- TiB₂ (P6/mmm), V_Ti–N complex, N in 2-fold B coordination: r2SCAN+rVV10 on rescaled r2SCAN geometries (remark: not checked against measurements) binding energy E_b between the vacancy and the N interstitial (zero-point vibrations omitted, positive if binding is favourable) 1.92 eV, trapping energy of interstitial nitrogen at the vacancy (positive if trapping is favourable, including r2SCAN zero-point energy) 1.95 eV
- SiC (F4̄3m), Si-site In at the 90° C-core Shockley partial, Burgers vector 1/6⟨112⟩, line along ⟨110⟩, glide plane (111), core structure: glide set, with the double-period reconstruction, one defect per 12.3 Å of line: HSE06 on r2SCAN geometries (remark: the same calculation in r2SCAN missed its lab check in Si) defect–dislocation binding energy at E_F = E_V + 0.55 eV, positive for attraction 1.37 eV, defect–dislocation binding energy at E_F = E_V + 2.23 eV, positive for attraction 1.17 eV